First-principles data

a-In–Ga–Zn–O with cation ratio In:Ga:Zn = 1:3:6, O atom (bonded to 1 In, 1 Ga and 2 Zn; 2.41 Å from the defect) at an O vacancy holding one H (charge -1; as H on metal; the missing O was bonded to 2 In, 1 Ga and 1 Zn; nearest metals In at 2.0 Å, Zn at 2.0 Å, Ga at 2.5 Å, In at 2.6 Å and Zn at 3.1 Å) | DFT (r2SCAN) (remark: not checked against measurements; a learned potential made the glass; the structure isn't a minimum in HSE06; metals trap two of the electrons, and in HSE06 such forms are almost never as stable as charge +1; includes a lasting rearrangement of the glass; without the cell's charged background, about 0.2 eV higher per unit of positive charge; with the core hole its sign may differ) | O 1s binding energy shift in the initial-state approximation, relative to the O mean in the pristine film: -0.24 eV | ΔEB(O 1s, initial state) with respect to the same site in the defect-free cell: 0.13 eV